Computed values

We ran HSE on the Co_La defect in A-lanthana (charge +1, spin 5/2, about C3v symmetry, nucleus: La with 7 O at 2.36 to 2.67 Å, 3.99 Å from the atom with the most spin, mean of 6 alike) (remark: hardly checked against measurements for such a metal; the isotropic part lacks core polarization) and found that its isotropic hyperfine constant a_iso of ¹³⁹La is 3.05 MHz and its anisotropic ¹³⁹La hyperfine coupling constant b (A∥ = a + 2b) is 0.89 MHz.

When Hf on Zr's site next to La on Zr's site in monoclinic ZrO2 (space group P21/c) (charge 0, spin 1/2, about C1 symmetry, nucleus: La with 7 O at 2.25 to 2.45 Å, part of the defect, 2.38 Å from the atom with the most spin) is calculated with DD-PBE0 on HSE06 geometries (remark: a lower, rearranged state exists; the isotropic part lacks core polarization), the isotropic hyperfine constant a_iso of ¹³⁹La is 114 MHz and the anisotropic ¹³⁹La hyperfine coupling constant b (A∥ = a + 2b) is 36.9 MHz.

We ran DD-PBE0 on HSE06 geometries on the (La_Hf–C_O) defect complex in o-hafnia (space group Pca21, orthorhombic) (charge 0, spin 1/2, on the O site with 4 Hf at a mean 2.18 Å, about C1 symmetry, nucleus: La with 7 O at 2.28 to 2.77 Å and 1 C at 2.58 Å, part of the defect, 2.58 Å from the atom with the most spin) (remark: the electron may be partly the host's own; the isotropic part lacks core polarization) and found that its isotropic hyperfine constant a_iso of ¹³⁹La is -16.0 MHz and its anisotropic ¹³⁹La hyperfine coupling constant b (A∥ = a + 2b) is 7.48 MHz.

We ran r²SCAN on HSE06 geometries on the (H_i–La_Hf) defect complex in ordered Hf0.5Zr0.5O2 (space group Pc, monoclinic) (polar orthorhombic phase, Hf and Zr in alternate (001) planes, charge -1, spin 1/2, about C1 symmetry, nucleus: La with 8 O at 2.23 to 2.96 Å and 1 H at 2.46 Å, part of the defect, 3.43 Å from the atom with the most spin) (remark: hardly checked against measurements for such a metal; this charge is never the stable one; the isotropic part lacks core polarization) and found that its isotropic hyperfine constant a_iso of ¹³⁹La is -4.62 MHz and its anisotropic ¹³⁹La hyperfine coupling constant b (A∥ = a + 2b) is 5.16 MHz.

When the (La_Al–Ga_Al) defect complex in α-aluminum oxide (space group R-3c, rhombohedral) (charge +1, spin 1/2, about C1 symmetry, nucleus: La with 10 O at 2.14 to 3.04 Å, part of the defect, 4.16 Å from the atom with the most spin) is calculated with PBEsol on HSE06 geometries (remark: the isotropic part lacks core polarization), the isotropic hyperfine constant a_iso of ¹³⁹La is -13.4 MHz and the anisotropic ¹³⁹La hyperfine coupling constant b (A∥ = a + 2b) is 61.0 MHz.